Simulation summary

At the GGA-PBEsol level, monoclinic Li2MnZrSe4 in P2/m, monoclinic (spins alternating (001) planes) shows a calculated E_gap of 0.00 eV.

At the mBEEF level, monoclinic Ag3POSe3 in Cm, monoclinic shows a calculated E_gap of 0.71 eV.